Computed values

| crystal | symmetry | case | lab value | functional | remark | result |
|---|---|---|---|---|---|---|
| CsRb2CdF5 | Immm | - | - | r2SCAN | - | photon energy at which the absorption coefficient reaches 10 μm⁻¹ 6.659 eV; reflectance at 589 nm 4.050 %; n(589 nm) 1.504; Im(ñ) at 589 nm 0.000; n(193 nm) 1.732; Im(ñ) at 193 nm 0.109 |
| K6OSe2 | P-3m1 | +1.5% shear strain between [1-100] and [0001] | - | r2SCAN | - | photon energy at which the absorption coefficient reaches 10 μm⁻¹ 3.237 eV; reflectance at 589 nm 12.37 %; n(589 nm) 2.085; Im(ñ) at 589 nm 0.011; n(193 nm) 1.371; Im(ñ) at 193 nm 1.523 |
| ilmenite-type calcium stannate | - | shear strain of +0.75% between the [1-100] and [11-20] directions | - | PBEsol | - | photon energy at which the absorption coefficient reaches 10 μm⁻¹ 4.049 eV; reflectance at 589 nm 12.26 %; n(589 nm) 2.078; Im(ñ) at 589 nm 0.000; n(193 nm) 2.429; Im(ñ) at 193 nm 0.535 |
| epsilon-molybdenum trioxide | - | - | MoO3 (Pnma): refractive index 2.3 | EV93 | - | photon energy at which the absorption coefficient reaches 10 μm⁻¹ 3.132 eV; reflectance at 589 nm 22.06 %; n(589 nm) 2.772; Im(ñ) at 589 nm 0.000; n(193 nm) 1.637; Im(ñ) at 193 nm 0.951 |
| hafnium disulfide | P-6m2, #187 | - | HfS2 (P-3m1): refractive index 2.49 | TASK | - | photon energy at which the absorption coefficient reaches 10 μm⁻¹ 2.515 eV; reflectance at 589 nm 23.26 %; n(193 nm) 2.744; Im(ñ) at 193 nm 1.672 |
| Ti4Co3IrP4 | P-43m, #215 | - | - | PBEsol | - | photon energy at which the absorption coefficient reaches 10 μm⁻¹ 2.072 eV; reflectance at 589 nm 52.01 %; n(589 nm) 6.118; n(193 nm) 1.966; Im(ñ) at 193 nm 2.322 |
| CdZrF6 | Cmme | - | - | r2SCAN | doubtful: two programs disagree under PBEsol | photon energy at which the absorption coefficient reaches 10 μm⁻¹ 6.752 eV; Im(ñ) at 193 nm 0.047 |
| Li4CdN2 | C2/m | - | - | r2SCAN+D4 | - | photon energy at which the absorption coefficient reaches 10 μm⁻¹ 2.258 eV; reflectance at 589 nm 28.14 %; n(589 nm) 3.241; Im(ñ) at 589 nm 0.234; n(193 nm) 1.378; Im(ñ) at 193 nm 1.111 |
| Pd3ZnO6 | Cmmm | - | - | PBEsol | - | photon energy at which the absorption coefficient reaches 10 μm⁻¹ 1.319 eV; reflectance at 589 nm 47.35 %; n(589 nm) 3.717; Im(ñ) at 589 nm 2.447; n(193 nm) 1.366; Im(ñ) at 193 nm 1.640 |
| Y5AgSe8 | I-4, #82 | - | - | MS2 | - | photon energy at which the absorption coefficient reaches 10 μm⁻¹ 2.396 eV; reflectance at 589 nm 33.54 %; n(589 nm) 3.747; Im(ñ) at 589 nm 0.134; n(193 nm) 1.891; Im(ñ) at 193 nm 1.975 |
| lithium permanganate | Cmcm, #63 | - | - | PBEsol | - | photon energy at which the absorption coefficient reaches 10 μm⁻¹ 1.881 eV; reflectance at 589 nm 32.24 %; n(589 nm) 3.428; Im(ñ) at 589 nm 0.794; n(193 nm) 1.998; Im(ñ) at 193 nm 1.824 |
| MgAg2GeSe4 | Fmm2, #42 | - | - | PBEsol | - | photon energy at which the absorption coefficient reaches 10 μm⁻¹ 1.430 eV; reflectance at 589 nm 24.34 %; n(589 nm) 2.739; Im(ñ) at 589 nm 0.707; n(193 nm) 2.044; Im(ñ) at 193 nm 1.957 |
| RhSnS | P2_1/c, #14 | - | - | MS-PBEl | - | photon energy at which the absorption coefficient reaches 10 μm⁻¹ 0.976 eV; reflectance at 589 nm 48.58 %; n(589 nm) 4.508; Im(ñ) at 589 nm 2.176; n(193 nm) 1.478; Im(ñ) at 193 nm 1.967 |
| lithium arsenate | P-43n, #218 | -1.5% (001) biaxial strain | - | r2SCAN | - | photon energy at which the absorption coefficient reaches 10 μm⁻¹ 5.731 eV; reflectance at 589 nm 7.291 %; n(589 nm) 1.740; Im(ñ) at 589 nm 0.000; n(193 nm) 2.109; Im(ñ) at 193 nm 0.309 |
| cubic double perovskite strontium aluminum tantalate | - | ε = +2% along [110], all other strain components zero | - | PBEsol | - | photon energy at which the absorption coefficient reaches 10 μm⁻¹ 4.376 eV; reflectance at 589 nm 13.82 %; n(589 nm) 2.184; Im(ñ) at 589 nm 0.000; n(193 nm) 2.014; Im(ñ) at 193 nm 0.580 |
| HfZrMo4O16 | C2, #5 | -0.5% (001) biaxial strain | - | GW (G0W0@r2SCAN) | - | photon energy at which the absorption coefficient reaches 10 μm⁻¹ 4.969 eV; reflectance at 589 nm 14.25 %; n(589 nm) 2.213; Im(ñ) at 589 nm 0.000; n(193 nm) 2.729; Im(ñ) at 193 nm 1.429 |
| K2CdGeSe4 | I-4, #82 | - | - | HSE06 | - | photon energy at which the absorption coefficient reaches 10 μm⁻¹ 3.363 eV; reflectance at 589 nm 15.80 %; n(589 nm) 2.319; Im(ñ) at 589 nm 0.000; n(193 nm) 2.282; Im(ñ) at 193 nm 1.535 |
| KBaHgSb | P42/mmc | - | - | r2SCAN | - | photon energy at which the absorption coefficient reaches 10 μm⁻¹ 1.245 eV; reflectance at 589 nm 49.87 %; n(589 nm) 3.533; n(193 nm) 1.343; Im(ñ) at 193 nm 1.462 |
| gold(III) chloride | P2_1/c, #14 | shear strain of +4.5% between the [001] and [010] directions | - | r2SCAN+D3(BJ) | - | photon energy at which the absorption coefficient reaches 10 μm⁻¹ 1.873 eV; reflectance at 589 nm 27.99 %; n(589 nm) 2.842; Im(ñ) at 589 nm 1.013; n(193 nm) 1.757; Im(ñ) at 193 nm 0.492 |
| copper gallium diselenide | P4_2/m, #84 | - | CuGaSe2 (I-42d): refractive index 2.97 (single crystal, at 810 nm, at 1.53 eV) | HSE06 | - | photon energy at which the absorption coefficient reaches 10 μm⁻¹ 3.911 eV; reflectance at 589 nm 14.55 %; n(589 nm) 2.234; Im(ñ) at 589 nm 0.000; n(193 nm) 2.570; Im(ñ) at 193 nm 1.354 |
| CuYS2 | P-4m2, #115 | - | - | HSE06 | - | photon energy at which the absorption coefficient reaches 10 μm⁻¹ 3.385 eV; reflectance at 589 nm 18.85 %; n(589 nm) 2.535; Im(ñ) at 589 nm 0.000; n(193 nm) 2.451; Im(ñ) at 193 nm 1.124 |
| K2SBr3Cl3 | Fmm2, #42 | - | - | PBEsol | - | photon energy at which the absorption coefficient reaches 10 μm⁻¹ 2.008 eV; reflectance at 589 nm 32.68 %; n(589 nm) 3.483; Im(ñ) at 589 nm 0.774; n(193 nm) 1.788; Im(ñ) at 193 nm 0.172 |
| LiICl2 | P6_3/mmc, #194 | at 1 GPa | - | HSE06 | - | photon energy at which the absorption coefficient reaches 10 μm⁻¹ 4.374 eV; reflectance at 589 nm 11.68 %; n(589 nm) 2.038; Im(ñ) at 589 nm 0.003; n(193 nm) 0.923; Im(ñ) at 193 nm 1.068 |
| Fr3RbBrCl3 | Amm2, #38 | - | - | r2SCAN | - | photon energy at which the absorption coefficient reaches 10 μm⁻¹ 5.781 eV; reflectance at 589 nm 5.875 %; n(589 nm) 1.640; Im(ñ) at 589 nm 0.000; n(193 nm) 2.011; Im(ñ) at 193 nm 0.293 |